r2SCAN predicts that an H atom (of a hydroxyl; nearest O at 0.981 and 2.11 Å; its O has In at 2.19 Å (which has 6 O), In at 2.20 Å (6 O), Zn at 2.27 Å (4 O)) at interstitial H (charge +1; as a hydroxyl; nearest metals In at 2.6 Å, In at 2.6 Å, Zn at 2.8 Å, Ga at 3.0 Å and Ga at 3.0 Å) in low-density amorphous structure of InGaZnO<sub>4</sub> at 5.53 grams per cubic centimetre (remark: such values missed their lab check, which had only other elements; a learned potential made the glass) has a quadrupole coupling C_Q of ²H of 0.252 MHz and a field-gradient asymmetry η of 0.05.